Calculated properties

compound	symmetry	system	theory	remark	surface energy per unit area [J m⁻²]
copper magnesium tin sulfide(112) surface	I-4	-	r2SCAN+rVV10	may be polar	0.70
LiMn2Al(331) surface	F-43m	-	DFT-r2SCAN	-	1.54
TiMnH(10-11) surface	R3	-	DFT-r2SCAN	-	1.50
B2 CoGa(110) surface	Pm-3m	-	DFT-r2SCAN	-	1.60
V2MoIn	Fm-3m	(110) surface	DFT-r2SCAN	-	1.82
BaCa2MnPHF4(0001) surface	R3m	-	DFT-r2SCAN	-	0.42
SbC2N2F5(131) surface	Cmcm	-	r2SCAN+rVV10	-	0.14
Cu4Ti3O8(12-1) surface	P2/m	-	DFT-r2SCAN	-	0.64
HfMnAs(101) surface	Pnma	-	DFT-r2SCAN	-	1.81
Mg2BiI(102) surface	I-42d	-	r2SCAN+rVV10	-	0.39
ReB2-type manganese diboride(11-22) surface	-	-	DFT-r2SCAN	-	2.42
Sc4TiN4(310) surface	I4/m	-	DFT-r2SCAN	-	1.46
Na2Li2Mn2P2S(100) surface	I4mm	-	DFT-r2SCAN	-	0.81
FeNi3(30-31) surface	P63/mmc	-	DFT-r2SCAN	-	2.45
ScNb2O6(11-1) surface	P21/c	-	DFT-r2SCAN	-	0.73
YFe4Si2	Pnnm	(211) surface	DFT-r2SCAN	-	1.98
NbSi2N4(0001) surface	P63/mmc	-	DFT-r2SCAN	-	0.06
Ni3CdZn4(112) surface	I-42m	spin-restricted	r2SCAN+rVV10	perhaps lowered by a distortion	0.32
Cs8CrAs14O4(10-3) surface	C2	spin-restricted	r2SCAN+rVV10	-	0.16
AgSnF5·H2O(001) surface	Pc	-	DFT-r2SCAN	may be polar	0.35
skutterudite cobalt triarsenide(100) surface	Im-3	spin-restricted	DFT-r2SCAN	-	1.18
KTlBiF6(021) surface	Cmmm	-	DFT-r2SCAN	-	0.20
Rh2As(110) surface	Fm-3m	-	DFT-r2SCAN	-	1.64
Tl3CuTeSe	I213	(110) surface	r2SCAN+rVV10	perhaps lowered by a distortion	0.12
Cs2AuBi(011) surface	P21/m	-	DFT-r2SCAN	-	0.20
Cu3ScTi3O9(10-11) surface	P3	-	DFT-r2SCAN	may be polar	0.99
Ti2Pd2In(310) surface	P4/mbm	-	DFT-r2SCAN	-	1.61
KC12(PF6)	P-1	(10-1) slab	r2SCAN+rVV10	perhaps lowered by a distortion	2.13
MgB12H9(001) surface	Cm	-	DFT-r2SCAN	may be polar	0.54
Ca3ScPS3(110) surface	P4/mmm	-	DFT-r2SCAN	-	0.52
LiZn2ScS4	P3m1	(0001) surface	r2SCAN+rVV10	may be polar	1.29
α-TeO2	P41212	(100) surface	DFT-r2SCAN	-	0.46